Simulation summary

With SevenNet-0 (machine-learned potential), we obtain for sodium bismuthate(V) (space group R3c, No. 161) (starting from the monoclinic Cc structure) an energy difference ΔE with respect to the R-3c phase of -12.46 meV per atom. Calculations on LiBiO3 (space group C2/m) with DFT-PBE (remark: doubtful: it includes the strain energy of another functional's geometry) yield an energy difference ΔE with respect to the R-3c phase of 14.93 meV per atom. With PET-MAD-S 1.6 (machine-learned potential), we obtain for NaMoO3 (space group Pm-3m) an energy difference ΔE with respect to the R-3c phase of 2.45 meV per atom. Calculations on LN (space group C2/m, No. 12) with WC (remark: doubtful: it includes the strain energy of another functional's geometry) yield an energy difference ΔE with respect to the R-3c phase of 19.19 meV per atom. With DFT-PBEsol, we obtain for indium(III) fluoride (space group P321, No. 150) an energy difference ΔE with respect to the R-3c phase of 14.63 meV per atom. With PBE+D2, we obtain for CuNbO3 (space group R-3) (remark: doubtful: it includes the strain energy of another functional's geometry) an energy difference ΔE with respect to the R-3c phase of 47.52 meV per atom. Calculations on aluminum oxide (space group R-3, No. 148) with TPSS (remark: doubtful: it includes the strain energy of another functional's geometry) yield an energy difference ΔE with respect to the R-3c phase of 75.82 meV per atom. With SevenNet-l3i5 (machine-learned potential), we obtain for monoclinic gallium(III) oxide an energy difference ΔE with respect to the R-3c phase of -30.44 meV per atom. Calculations on KBe2BO3F2 (space group R32) (started as C2) with DFT (LDA) (remark: doubtful: it includes the strain energy of another functional's geometry) yield an energy difference ΔE with respect to the R-3c phase of 0.03 meV per atom.